First-principles data

a free-standing (001) film of 6 cation layers cut from monoclinic (P21/c) ZrO2, 2×1 cell, bare, doped with 1 Sn for Zr per 54 Å² cell, dopants in the middle layers | PBEsol on r2SCAN+rVV10 geometries (remark: not checked against measurements) | solution energy (taking up rutile SnO2 and giving off monoclinic ZrO2) 0.327 eV per Sn | absolute change in vacuum-level offset upon doping 0.18 eV